{"formula": "Hf2Al3", "sg": "Fdd2", "xc": "r2SCAN", "net magnetic moment μ [μ_B/atom]": 0.00}
{"formula": "Bi2Te4O11", "sg": "C2/c", "case": "gap: HSE06, wavelength: 589, thickness: 500", "xc": "r²SCAN with independent particles and HSE06's gap, where absorption reaches 1 per μm", "remark": "by direct transitions alone, 0.16 eV above the indirect gap", "absorption onset (α = 1 μm⁻¹) [eV]": 4.31}
{"formula": "InGa2Te3", "sg": "C2/m", "xc": "HSE06+D3", "remark": "relaxed again to an a axis 7% shorter than its try's, with a line 99% as strong at 173 cm⁻¹", "HSE06 frequency of the most intense IR mode [cm⁻¹]": 182}
{"formula": "kesterite-type Cu2MgSnS4", "xc": "r²SCAN+rVV10", "volume per atom [Å^3/atom]": 20.4}
{"formula": "Y2Mn2O7", "sg": "Fd-3m", "case": "(211) surface", "xc": "r²SCAN+U", "E_vac − E_VBM [eV]": 5.51}
{"formula": "Y4BiTe3", "sg": "I4/mmm", "xc": "r²SCAN+D4", "ΔEf [eV atom⁻¹]": -1.45}
{"formula": "NaScTe2", "sg": "R-3m", "xc": "r2SCAN", "volumetric mass density [g/cm^3]": 4.64, "formation energy ΔEcp relative to the most competing phases [meV per atom]": -91, "E_coh [eV atom⁻¹]": 3.82}
{"formula": "LaV3O9", "sg": "P21/m", "xc": "HSE06", "volume per atom [Å^3/atom]": 13.4}
{"formula": "Sn5SbTe4", "sg": "I4/m", "xc": "r²SCAN+rVV10", "volumetric mass density [g/cm^3]": 6.60, "formation energy ΔEcp relative to the most competing phases [meV per atom]": 16, "E_coh [eV atom⁻¹]": 3.23, "D(EF) [per eV per atom]": 0.36}
{"formula": "Cd2FeSbO6", "sg": "P2_1/c", "case": "(11-3) surface plane", "xc": "r2SCAN", "γ_surf [J/m2]": 1.20}
{"formula": "Cu2Ga2TeS3", "sg": "C2", "xc": "phonons at Γ and the response to a field (r²SCAN)", "static dielectric constant used in AMSET": 11.1, "effective polar-mode energy Epo [meV]": 37}
{"formula": "Y5Al", "sg": "C2/m", "xc": "r²SCAN+rVV10", "net magnetic moment μ [μ_B/atom]": 0.00}
{"formula": "Cu2GaBSe4", "sg": "I-4", "xc": "r²SCAN with the gap of HSE06, with independent particles", "Im(ñ) of the film at 193 nm": 1.94, "film refractive index at 193 nm": 2.64}
{"formula": "MgCd2O3", "sg": "Cmcm", "xc": "HSE06", "net magnetic moment μ [μ_B/atom]": 0.00}
{"formula": "Al2GeO5", "sg": "I41/amd", "xc": "r2SCAN", "volume per atom [Å^3/atom]": 10.7}
{"formula": "Cd4BeTe5", "sg": "Imm2", "case": "temperature: 300", "xc": "r²SCAN+rVV10", "largest eigenvalue of κ_lat (r2SCAN, phonon BTE, T = 300 K) [W m⁻¹ K⁻¹]": 3.67, "mean κ_lat at 300 K with no phonon–isotope scattering (r2SCAN phonon BTE) [W m⁻¹ K⁻¹]": 3.26, "4-phonon to total scattering rate ratio for heat-carrying modes (phonon BTE, r2SCAN, 300 K) [%]": 23.4, "phonon mean free path at 50% cumulative lattice thermal conductivity at 300 K (BTE, r2SCAN) [nm]": 139.7, "r2SCAN phonon thermal conductivity in the a direction at 300 K from Boltzmann transport theory [W m⁻¹ K⁻¹]": 3.67, "BTE-calculated b-direction phonon thermal conductivity κph at 300 K in r2SCAN [W m⁻¹ K⁻¹]": 2.85}